Hg2SnGeAs4 (I-4) by SCAN → calculated energy gap 0.00 eV
BaLaSb (I4/mmm) by DFT-PBEsol (remark: doubtful: it relaxed to a cell whose proportions differ from the given one's by over 8%) → calculated energy gap 0.00 eV
Zn2TeSe (P4mm) by r2SCAN+rVV10 → calculated energy gap 1.34 eV [measured: ZnSe0.5Te0.5 (alloy, F-43m): band gap 2.3 eV]
Na3LiC2O6 (P-6m2) by evGW0@PBEsol → calculated energy gap 6.21 eV
Lu3NiGa2In3 (P-62m) by DFT-r2SCAN → calculated energy gap 0.00 eV
Ca3Au9Sn2 (C2/m) by DFT-PBEsol (remark: doubtful: it relaxed to a cell whose proportions differ from the given one's by over 8%) → calculated energy gap 0.00 eV
CoPdB2 (P21/c) by HISS → calculated energy gap 0.00 eV
ZrTiB4(11-20) (P6/mmm), 7.7 Å film by HSE12s → calculated energy gap 0.00 eV
CrNiP(0 0 1) (Pnma), 10.0 Å film by DFT-r2SCAN (remark: not the ground state) → calculated energy gap 0.00 eV
ZrTa2N (P4/nmm) by DFT-HSE06 → calculated energy gap 0.00 eV
SrCaMo2O8 (I-4) by TASK → calculated energy gap 4.32 eV
Ag2SeS3 (Cc) by TPSS → calculated energy gap 1.60 eV
Pb2CdO2I2 (C2/m) by DFT-r2SCAN → calculated energy gap 2.58 eV
Mo2S2SeTe (Pm) by rVV10 → calculated energy gap 0.66 eV
SrInSn4 (Immm), (010) surface, 10.5 Å film by DFT-PBEsol → calculated energy gap 0.00 eV
Fe2Ni5(0 0 1) (C2/c), 12.7 Å film by HSE12s → calculated energy gap 0.00 eV